First-principles data

crystal; symmetry; case; method; remark; result
In₂AlF₉; P321; n-type carriers; HSE06 with spin–orbit coupling; -; "thermopower at 900 K for a doping level of 1e+18 cm⁻³ -551 μV/K; thermopower at 900 K for a doping level of 1e+19 cm⁻³ -354 μV/K; thermopower at 900 K for a doping level of 1e+20 cm⁻³ -170 μV/K"
RbSc₃F₁₀; Pmma; n-type carriers; HSE06 with spin–orbit coupling; -; "thermopower at 900 K for a doping level of 1e+18 cm⁻³ -811 μV/K; thermopower at 900 K for a doping level of 1e+19 cm⁻³ -612 μV/K; thermopower at 900 K for a doping level of 1e+20 cm⁻³ -414 μV/K; thermopower at 900 K for a doping level of 1e+21 cm⁻³ -219 μV/K"
tetragonal strontium hafnate; -; n-type carriers; r²SCAN with spin–orbit coupling; -; "thermopower at 900 K for a doping level of 1e+18 cm⁻³ -661 μV/K; thermopower at 900 K for a doping level of 1e+19 cm⁻³ -464 μV/K; thermopower at 900 K for a doping level of 1e+20 cm⁻³ -275 μV/K; thermopower at 900 K for a doping level of 1e+21 cm⁻³ -122 μV/K"
Hg₂Ge₂AsP₃; C2; mobile holes (h⁺); r²SCAN with spin–orbit coupling; The undoped crystal's own electrons and holes change the coefficient by 10 μV/K or more up to 10¹⁸ per cm³ at 300 K, up to 10¹⁹ at 600 K and up to 10¹⁹ at 900 K, and the second set's often at heavier doping and lower temperature too. Those values, of which some even have their sign reversed, hang on the gap, and on giving electrons and holes the same relaxation time. r2SCAN usually makes a gap too narrow. HSE06 gives these bands a gap of 0.49 eV; "thermopower at 900 K for a doping level of 1e+18 cm⁻³ -47 μV/K; thermopower at 900 K for a doping level of 1e+19 cm⁻³ 144 μV/K; thermopower at 900 K for a doping level of 1e+20 cm⁻³ 229 μV/K; thermopower at 900 K for a doping level of 1e+21 cm⁻³ 110 μV/K"
wurtzite-derived magnesium germanium nitride; -; n-type carriers; HSE06 with spin–orbit coupling; -; "thermopower at 900 K for a doping level of 1e+18 cm⁻³ -467 μV/K; thermopower at 900 K for a doping level of 1e+19 cm⁻³ -272 μV/K; thermopower at 900 K for a doping level of 1e+20 cm⁻³ -107 μV/K"
Cu₂MgSiSe₄; I4̄2m; n-type carriers; HSE06 with spin–orbit coupling; -; "thermopower at 900 K for a doping level of 1e+18 cm⁻³ -425 μV/K; thermopower at 900 K for a doping level of 1e+19 cm⁻³ -236 μV/K; thermopower at 900 K for a doping level of 1e+20 cm⁻³ -109 μV/K"
K₂ZrGe₂O₇; C2/c; n-type carriers; r²SCAN with spin–orbit coupling; -; "thermopower at 900 K for a doping level of 1e+18 cm⁻³ -571 μV/K; thermopower at 900 K for a doping level of 1e+19 cm⁻³ -375 μV/K; thermopower at 900 K for a doping level of 1e+20 cm⁻³ -196 μV/K; thermopower at 900 K for a doping level of 1e+21 cm⁻³ -83 μV/K"
ZrPN3; C2/c; electrons; HSE06 with spin–orbit coupling; -; "thermopower at 900 K for a doping level of 1e+18 cm⁻³ -706 μV/K; thermopower at 900 K for a doping level of 1e+19 cm⁻³ -508 μV/K; thermopower at 900 K for a doping level of 1e+20 cm⁻³ -310 μV/K; thermopower at 900 K for a doping level of 1e+21 cm⁻³ -117 μV/K"
Ba5As2O2; Ima2; holes; HSE06 with spin–orbit coupling; -; "thermopower at 900 K for a doping level of 1e+18 cm⁻³ 712 μV/K; thermopower at 900 K for a doping level of 1e+19 cm⁻³ 514 μV/K; thermopower at 900 K for a doping level of 1e+20 cm⁻³ 316 μV/K; thermopower at 900 K for a doping level of 1e+21 cm⁻³ 126 μV/K"
monoclinic SiP2O7; P21/c; holes; r²SCAN with spin–orbit coupling; The holes are so heavy that they may hop rather than move in bands, which the calculation assumes; "thermopower at 900 K for a doping level of 1e+18 cm⁻³ 792 μV/K; thermopower at 900 K for a doping level of 1e+19 cm⁻³ 594 μV/K; thermopower at 900 K for a doping level of 1e+20 cm⁻³ 395 μV/K; thermopower at 900 K for a doping level of 1e+21 cm⁻³ 193 μV/K"
gold monosulfide; C2/m; mobile holes (h⁺); HSE06 with spin–orbit coupling; -; "thermopower at 900 K for a doping level of 1e+18 cm⁻³ 515 μV/K; thermopower at 900 K for a doping level of 1e+19 cm⁻³ 484 μV/K; thermopower at 900 K for a doping level of 1e+20 cm⁻³ 294 μV/K; thermopower at 900 K for a doping level of 1e+21 cm⁻³ 135 μV/K"
Na4TeO5; P-1; holes; HSE06 with spin–orbit coupling; The holes are so heavy that they may hop rather than move in bands, which the calculation assumes; "thermopower at 900 K for a doping level of 1e+18 cm⁻³ 881 μV/K; thermopower at 900 K for a doping level of 1e+19 cm⁻³ 683 μV/K; thermopower at 900 K for a doping level of 1e+20 cm⁻³ 484 μV/K; thermopower at 900 K for a doping level of 1e+21 cm⁻³ 285 μV/K"